DFT results

We ran r2SCAN on AgPd$_{14}$Zr (P4/mmm, no. 123) and found that its V$_{zz}$ at the Zr nucleus is -2.12 ×10²¹ V/m², its Zr quadrupolar asymmetry parameter η$_{Q}$ is 0.00, its Zr quadrupolar coupling magnitude is 9.03 MHz, its max. NQR freq. (Zr) is 2.71 MHz, its V$_{zz}$ at the Ag nucleus is 1.14 ×10²¹ V/m² and its Ag quadrupolar asymmetry parameter η$_{Q}$ is 0.00.